Simulation summary

r²SCAN gives an O atom (neighbours Ga at 1.92 Å (which has 3 O), Zn at 2.09 Å (4 O), In at 2.22 Å (4 O), In at 2.25 Å (5 O); 2.49 Å from the defect) at an O vacancy holding one H (charge +1; as H on metal; the missing O was bonded to 2 In and 1 Ga; nearest metals Ga at 1.7 Å, In at 2.0 Å, In at 2.4 Å, Ga at 3.3 Å and Zn at 3.8 Å) in low-density amorphous InGaZnO4 (4.75 g/cm³) (remark: such values missed their lab check; a learned potential made the glass) a quadrupole coupling C_Q of ¹⁷O of 3.26 MHz and a field-gradient asymmetry η of 0.59.